## Zr2Rh2Ag [P4/mbm, No. 127], Ti substituting for Zr, substitution level 1/12
hybrid DFT (HSE06) results
density of states within about 0.4 eV of the Fermi level: 0.500 states/eV per atom

## Ga2Si2O7 [P21/c, No. 14]
BEEF-vdW results
remark: doubtful: it includes the strain energy of another functional's geometry
energy of formation: -2.35 eV per atom

## NbCo [P63/mmc, No. 194], (10-10) surface plane, 4.3 Å thick film
PBEsol+SOC results
density of states within about 0.2 eV of the Fermi level: 1.474 states/eV per atom
largest spin moment on one atom: 0.786 μB
largest orbital moment on one atom, in size: 0.045 μB

## chalcopyrite AgInS2 [I-42d, No. 122], Ga substituting for In, substitution level 1/10
PET-OMat-S (machine-learned potential) results
substitution energy: -0.24 eV